compound; space group; method; density [g/cm³]; energy above competing phases [meV/atom]; cohesive energy [eV/atom]; states at Fermi level [per eV per atom]
Mn3Fe8AlS16; Pm; r2SCAN meta-GGA; 3.83; 23; 4.21; 0.39